Q: What does scalar-relativistic r2SCAN give for an isolated pair of neutral H and Ni atoms (lowest electronic state found, spin-unrestricted)?
A: The mean-square total spin ⟨S²⟩ at a distance of 0.25 Å is 0.75, the mean-square total spin ⟨S²⟩ at a distance of 0.3 Å is 0.75, the mean-square total spin ⟨S²⟩ at a distance of 0.35 Å is 0.75, the mean-square total spin ⟨S²⟩ at a distance of 0.4 Å is 0.75, the mean-square total spin ⟨S²⟩ at a distance of 0.45 Å is 0.75 and the mean-square total spin ⟨S²⟩ at a distance of 0.5 Å is 0.75.

Q: What does scalar-relativistic r2SCAN give for an isolated neutral Pd–Re atom pair (lowest electronic state found, unrestricted calculation)?
A: The mean-square total spin ⟨S²⟩ at a distance of 1.5 Å is 0.76, the mean-square total spin ⟨S²⟩ at a distance of 1.6 Å is 3.77, the mean-square total spin ⟨S²⟩ at a distance of 1.8 Å is 8.79, the mean-square total spin ⟨S²⟩ at a distance of 2 Å is 8.80 and the mean-square total spin ⟨S²⟩ at a distance of 2.2 Å is 8.84.

Q: What does scalar-relativistic r2SCAN give for an isolated pair of neutral V and Au atoms (lowest electronic state found, spin-unrestricted)?
A: The mean-square total spin ⟨S²⟩ at a distance of 2.2 Å is 6.02.

Q: What does scalar-relativistic r2SCAN give for an isolated neutral V–Tl atom pair (lowest electronic state found, unrestricted calculation)?
A: The mean-square total spin ⟨S²⟩ at a distance of 1.3 Å is 12.01, the mean-square total spin ⟨S²⟩ at a distance of 1.4 Å is 6.46, the mean-square total spin ⟨S²⟩ at a distance of 1.5 Å is 6.42, the mean-square total spin ⟨S²⟩ at a distance of 1.6 Å is 6.40, the mean-square total spin ⟨S²⟩ at a distance of 1.8 Å is 12.01 and the mean-square total spin ⟨S²⟩ at a distance of 2 Å is 12.01.

Task: estimate the scalar-relativistic r2SCAN result for an isolated pair of neutral Ti and I atoms (lowest electronic state found, spin-unrestricted).
Answer: mean-square total spin ⟨S²⟩ at a distance of 0.6 Å 0.76, mean-square total spin ⟨S²⟩ at a distance of 0.7 Å 0.75, mean-square total spin ⟨S²⟩ at a distance of 0.8 Å 0.75, mean-square total spin ⟨S²⟩ at a distance of 0.9 Å 0.76, mean-square total spin ⟨S²⟩ at a distance of 1 Å 3.76 and mean-square total spin ⟨S²⟩ at a distance of 1.1 Å 8.77

Task: estimate the scalar-relativistic r2SCAN result for an isolated neutral Cr–W atom pair (lowest electronic state found, unrestricted calculation).
Answer: mean-square total spin ⟨S²⟩ at a distance of 0.3 Å 2.01, mean-square total spin ⟨S²⟩ at a distance of 0.35 Å 6.01, mean-square total spin ⟨S²⟩ at a distance of 0.4 Å 2.02, mean-square total spin ⟨S²⟩ at a distance of 0.45 Å 2.02, mean-square total spin ⟨S²⟩ at a distance of 0.5 Å 2.01 and mean-square total spin ⟨S²⟩ at a distance of 0.6 Å 2.01

Q: What does scalar-relativistic r2SCAN give for an isolated neutral O–Mg atom pair (lowest electronic state found, unrestricted calculation)?
A: The mean-square total spin ⟨S²⟩ at a distance of 0.3 Å is 0.00, the mean-square total spin ⟨S²⟩ at a distance of 0.35 Å is 0.00, the mean-square total spin ⟨S²⟩ at a distance of 0.4 Å is 0.00, the mean-square total spin ⟨S²⟩ at a distance of 0.45 Å is 0.00, the mean-square total spin ⟨S²⟩ at a distance of 0.5 Å is 0.00 and the mean-square total spin ⟨S²⟩ at a distance of 0.6 Å is 0.00.

Task: estimate the scalar-relativistic r2SCAN result for an isolated neutral Li–Sc atom pair (lowest electronic state found, unrestricted calculation).
Answer: mean-square total spin ⟨S²⟩ at a distance of 0.3 Å 2.00, mean-square total spin ⟨S²⟩ at a distance of 0.35 Å 2.00, mean-square total spin ⟨S²⟩ at a distance of 0.4 Å 2.00, mean-square total spin ⟨S²⟩ at a distance of 0.45 Å 2.01, mean-square total spin ⟨S²⟩ at a distance of 0.5 Å 2.01 and mean-square total spin ⟨S²⟩ at a distance of 0.6 Å 2.01

Q: What does scalar-relativistic r2SCAN give for an isolated neutral Sr–Cs atom pair (lowest electronic state found, unrestricted calculation)?
A: The mean-square total spin ⟨S²⟩ at a distance of 1.4 Å is 3.76, the mean-square total spin ⟨S²⟩ at a distance of 1.5 Å is 3.76, the mean-square total spin ⟨S²⟩ at a distance of 1.6 Å is 0.76, the mean-square total spin ⟨S²⟩ at a distance of 1.8 Å is 0.76, the mean-square total spin ⟨S²⟩ at a distance of 2 Å is 0.88 and the mean-square total spin ⟨S²⟩ at a distance of 2.2 Å is 0.85.

Task: estimate the scalar-relativistic r2SCAN result for an isolated pair of neutral C and I atoms (lowest electronic state found, spin-unrestricted) (remark: the basis may hold a barely bound electron too tightly).
Answer: mean-square total spin ⟨S²⟩ at a distance of 0.15 Å 0.79

Q: What does scalar-relativistic r2SCAN give for an isolated neutral Ar–Ca atom pair (lowest electronic state found, unrestricted calculation)?
A: The mean-square total spin ⟨S²⟩ at a distance of 3 Å is 0.00, the mean-square total spin ⟨S²⟩ at a distance of 3.25 Å is 0.00, the mean-square total spin ⟨S²⟩ at a distance of 3.5 Å is 0.00, the mean-square total spin ⟨S²⟩ at a distance of 3.75 Å is 0.00 and the mean-square total spin ⟨S²⟩ at a distance of 4 Å is 0.00.

Q: What does scalar-relativistic r2SCAN give for an isolated neutral Fe–Re atom pair (lowest electronic state found, unrestricted calculation)?
A: The mean-square total spin ⟨S²⟩ at a distance of 0.3 Å is 3.76, the mean-square total spin ⟨S²⟩ at a distance of 0.35 Å is 3.76, the mean-square total spin ⟨S²⟩ at a distance of 0.4 Å is 0.75, the mean-square total spin ⟨S²⟩ at a distance of 0.45 Å is 0.75, the mean-square total spin ⟨S²⟩ at a distance of 0.5 Å is 3.77 and the mean-square total spin ⟨S²⟩ at a distance of 0.6 Å is 8.75.

Task: estimate the scalar-relativistic r2SCAN result for an isolated neutral Li–W atom pair (lowest electronic state found, unrestricted calculation).
Answer: mean-square total spin ⟨S²⟩ at a distance of 0.9 Å 0.76, mean-square total spin ⟨S²⟩ at a distance of 1 Å 0.76, mean-square total spin ⟨S²⟩ at a distance of 1.1 Å 0.76, mean-square total spin ⟨S²⟩ at a distance of 1.2 Å 0.77, mean-square total spin ⟨S²⟩ at a distance of 1.3 Å 0.79 and mean-square total spin ⟨S²⟩ at a distance of 1.4 Å 0.82

Q: What does scalar-relativistic r2SCAN give for an isolated pair of neutral Ba and Pb atoms (lowest electronic state found, spin-unrestricted)?
A: The mean-square total spin ⟨S²⟩ at a distance of 2.6 Å is 2.01 and the mean-square total spin ⟨S²⟩ at a distance of 2.8 Å is 2.01.

Task: estimate the scalar-relativistic r2SCAN result for an isolated neutral S–V atom pair (lowest electronic state found, unrestricted calculation).
Answer: mean-square total spin ⟨S²⟩ at a distance of 0.2 Å 3.75, mean-square total spin ⟨S²⟩ at a distance of 0.25 Å 0.75, mean-square total spin ⟨S²⟩ at a distance of 0.3 Å 0.75, mean-square total spin ⟨S²⟩ at a distance of 0.35 Å 0.75, mean-square total spin ⟨S²⟩ at a distance of 0.4 Å 0.75 and mean-square total spin ⟨S²⟩ at a distance of 0.45 Å 0.76

Task: estimate the scalar-relativistic r2SCAN result for the isolated neutral As–As diatomic system (lowest electronic state found, unrestricted calculation).
Answer: mean-square total spin ⟨S²⟩ at a distance of 2 Å 0.00

Q: What does scalar-relativistic r2SCAN give for an isolated neutral Sc–Tl atom pair (lowest electronic state found, unrestricted calculation)?
A: The mean-square total spin ⟨S²⟩ at a distance of 1.3 Å is 6.01, the mean-square total spin ⟨S²⟩ at a distance of 1.4 Å is 6.01, the mean-square total spin ⟨S²⟩ at a distance of 1.5 Å is 6.01, the mean-square total spin ⟨S²⟩ at a distance of 1.6 Å is 6.01, the mean-square total spin ⟨S²⟩ at a distance of 1.8 Å is 2.04 and the mean-square total spin ⟨S²⟩ at a distance of 2 Å is 2.09.

Task: estimate the scalar-relativistic r2SCAN result for an isolated neutral Te–Pb atom pair (lowest electronic state found, unrestricted calculation).
Answer: mean-square total spin ⟨S²⟩ at a distance of 0.4 Å 6.01, mean-square total spin ⟨S²⟩ at a distance of 0.45 Å 2.01, mean-square total spin ⟨S²⟩ at a distance of 0.5 Å 0.00, mean-square total spin ⟨S²⟩ at a distance of 0.6 Å 6.01, mean-square total spin ⟨S²⟩ at a distance of 0.7 Å 2.00 and mean-square total spin ⟨S²⟩ at a distance of 0.8 Å 6.01

Q: What does scalar-relativistic r2SCAN give for an isolated neutral Cs–Ir atom pair (lowest electronic state found, unrestricted calculation)?
A: The mean-square total spin ⟨S²⟩ at a distance of 0.4 Å is 2.01, the mean-square total spin ⟨S²⟩ at a distance of 0.45 Å is 2.00, the mean-square total spin ⟨S²⟩ at a distance of 0.5 Å is 2.01, the mean-square total spin ⟨S²⟩ at a distance of 0.6 Å is 2.02, the mean-square total spin ⟨S²⟩ at a distance of 0.7 Å is 2.01 and the mean-square total spin ⟨S²⟩ at a distance of 0.8 Å is 2.00.

Q: What does scalar-relativistic r2SCAN give for an isolated neutral K–Nb atom pair (lowest electronic state found, unrestricted calculation)?
A: The mean-square total spin ⟨S²⟩ at a distance of 0.25 Å is 6.04, the mean-square total spin ⟨S²⟩ at a distance of 0.3 Å is 12, the mean-square total spin ⟨S²⟩ at a distance of 0.35 Å is 1.50, the mean-square total spin ⟨S²⟩ at a distance of 0.4 Å is 2.08, the mean-square total spin ⟨S²⟩ at a distance of 0.45 Å is 2.09 and the mean-square total spin ⟨S²⟩ at a distance of 0.5 Å is 2.05.

Q: What does scalar-relativistic r2SCAN give for an isolated neutral Nb–Lu atom pair (lowest electronic state found, unrestricted calculation)?
A: The mean-square total spin ⟨S²⟩ at a distance of 0.35 Å is 6.01, the mean-square total spin ⟨S²⟩ at a distance of 0.4 Å is 0.00, the mean-square total spin ⟨S²⟩ at a distance of 0.45 Å is 0.00, the mean-square total spin ⟨S²⟩ at a distance of 0.5 Å is 0.00, the mean-square total spin ⟨S²⟩ at a distance of 0.6 Å is 0.00 and the mean-square total spin ⟨S²⟩ at a distance of 0.7 Å is 0.00.

Q: What does scalar-relativistic r2SCAN give for an isolated neutral Ca–Pb atom pair (lowest electronic state found, unrestricted calculation)?
A: The mean-square total spin ⟨S²⟩ at a distance of 0.7 Å is 6.01, the mean-square total spin ⟨S²⟩ at a distance of 0.8 Å is 6.01, the mean-square total spin ⟨S²⟩ at a distance of 0.9 Å is 2.01, the mean-square total spin ⟨S²⟩ at a distance of 1 Å is 2.01, the mean-square total spin ⟨S²⟩ at a distance of 1.1 Å is 0.00 and the mean-square total spin ⟨S²⟩ at a distance of 1.2 Å is 0.00.

Q: What does scalar-relativistic r2SCAN give for an isolated neutral Be–Ne atom pair (lowest electronic state found, unrestricted calculation)?
A: The mean-square total spin ⟨S²⟩ at a distance of 0.05 Å is 2.01, the mean-square total spin ⟨S²⟩ at a distance of 0.07 Å is 0.00, the mean-square total spin ⟨S²⟩ at a distance of 0.1 Å is 0.00, the mean-square total spin ⟨S²⟩ at a distance of 0.125 Å is 0.00, the mean-square total spin ⟨S²⟩ at a distance of 0.15 Å is 0.00 and the mean-square total spin ⟨S²⟩ at a distance of 0.2 Å is 2.00.

Q: What does scalar-relativistic r2SCAN give for an isolated neutral Mg–V atom pair (lowest electronic state found, unrestricted calculation)?
A: The mean-square total spin ⟨S²⟩ at a distance of 1.6 Å is 8.99, the mean-square total spin ⟨S²⟩ at a distance of 1.8 Å is 9.04, the mean-square total spin ⟨S²⟩ at a distance of 2 Å is 9.06, the mean-square total spin ⟨S²⟩ at a distance of 2.2 Å is 8.76, the mean-square total spin ⟨S²⟩ at a distance of 2.4 Å is 8.77 and the mean-square total spin ⟨S²⟩ at a distance of 2.6 Å is 8.77.

Q: What does scalar-relativistic r2SCAN give for an isolated neutral Ti–Zr atom pair (lowest electronic state found, unrestricted calculation)?
A: The mean-square total spin ⟨S²⟩ at a distance of 0.6 Å is 0.00, the mean-square total spin ⟨S²⟩ at a distance of 0.7 Å is 0.00, the mean-square total spin ⟨S²⟩ at a distance of 0.8 Å is 0.00, the mean-square total spin ⟨S²⟩ at a distance of 0.9 Å is 0.00, the mean-square total spin ⟨S²⟩ at a distance of 1 Å is 2.00 and the mean-square total spin ⟨S²⟩ at a distance of 1.1 Å is 2.00.

Q: What does scalar-relativistic r2SCAN give for an isolated neutral Be–Ga atom pair (lowest electronic state found, unrestricted calculation)?
A: The mean-square total spin ⟨S²⟩ at a distance of 0.1 Å is 0.76, the mean-square total spin ⟨S²⟩ at a distance of 0.125 Å is 0.76, the mean-square total spin ⟨S²⟩ at a distance of 0.15 Å is 0.76, the mean-square total spin ⟨S²⟩ at a distance of 0.2 Å is 0.76, the mean-square total spin ⟨S²⟩ at a distance of 0.25 Å is 0.76 and the mean-square total spin ⟨S²⟩ at a distance of 0.3 Å is 0.76.

Q: What does scalar-relativistic r2SCAN give for an isolated neutral Br–Nb atom pair (lowest electronic state found, unrestricted calculation)?
A: The mean-square total spin ⟨S²⟩ at a distance of 0.3 Å is 1.00, the mean-square total spin ⟨S²⟩ at a distance of 0.35 Å is 0.00, the mean-square total spin ⟨S²⟩ at a distance of 0.4 Å is 0.00, the mean-square total spin ⟨S²⟩ at a distance of 0.45 Å is 0.00, the mean-square total spin ⟨S²⟩ at a distance of 0.5 Å is 2.00 and the mean-square total spin ⟨S²⟩ at a distance of 0.6 Å is 0.00.

Q: What does scalar-relativistic r2SCAN give for an isolated neutral P–Ni atom pair (lowest electronic state found, unrestricted calculation)?
A: The mean-square total spin ⟨S²⟩ at a distance of 0.2 Å is 0.75, the mean-square total spin ⟨S²⟩ at a distance of 0.25 Å is 0.76, the mean-square total spin ⟨S²⟩ at a distance of 0.3 Å is 0.76, the mean-square total spin ⟨S²⟩ at a distance of 0.35 Å is 1.53, the mean-square total spin ⟨S²⟩ at a distance of 0.4 Å is 0.75 and the mean-square total spin ⟨S²⟩ at a distance of 0.45 Å is 0.75.

Task: estimate the scalar-relativistic r2SCAN result for an isolated pair of neutral Mn and Rb atoms (lowest electronic state found, spin-unrestricted).
Answer: mean-square total spin ⟨S²⟩ at a distance of 0.25 Å 0.00, mean-square total spin ⟨S²⟩ at a distance of 0.3 Å 0.00, mean-square total spin ⟨S²⟩ at a distance of 0.35 Å 6.00, mean-square total spin ⟨S²⟩ at a distance of 0.4 Å 6.00, mean-square total spin ⟨S²⟩ at a distance of 0.45 Å 6.00 and mean-square total spin ⟨S²⟩ at a distance of 0.5 Å 0.00

Task: estimate the scalar-relativistic r2SCAN result for an isolated pair of neutral F and Si atoms (lowest electronic state found, spin-unrestricted).
Answer: mean-square total spin ⟨S²⟩ at a distance of 0.35 Å 0.77, mean-square total spin ⟨S²⟩ at a distance of 0.4 Å 0.77, mean-square total spin ⟨S²⟩ at a distance of 0.45 Å 0.77, mean-square total spin ⟨S²⟩ at a distance of 0.5 Å 0.76, mean-square total spin ⟨S²⟩ at a distance of 0.6 Å 0.76 and mean-square total spin ⟨S²⟩ at a distance of 0.7 Å 3.75

Q: What does scalar-relativistic r2SCAN give for the isolated neutral Os–Os diatomic system (lowest electronic state found, unrestricted calculation)?
A: The mean-square total spin ⟨S²⟩ at a distance of 0.45 Å is 2.01, the mean-square total spin ⟨S²⟩ at a distance of 0.5 Å is 2.00, the mean-square total spin ⟨S²⟩ at a distance of 0.6 Å is 2.01, the mean-square total spin ⟨S²⟩ at a distance of 0.7 Å is 12, the mean-square total spin ⟨S²⟩ at a distance of 0.8 Å is 12 and the mean-square total spin ⟨S²⟩ at a distance of 0.9 Å is 12.

Task: estimate the scalar-relativistic r2SCAN result for an isolated neutral Ti–Ge atom pair (lowest electronic state found, unrestricted calculation).
Answer: mean-square total spin ⟨S²⟩ at a distance of 0.6 Å 2.02, mean-square total spin ⟨S²⟩ at a distance of 0.7 Å 2.01, mean-square total spin ⟨S²⟩ at a distance of 0.8 Å 2.01, mean-square total spin ⟨S²⟩ at a distance of 0.9 Å 2.02, mean-square total spin ⟨S²⟩ at a distance of 1 Å 2.02 and mean-square total spin ⟨S²⟩ at a distance of 1.1 Å 2.02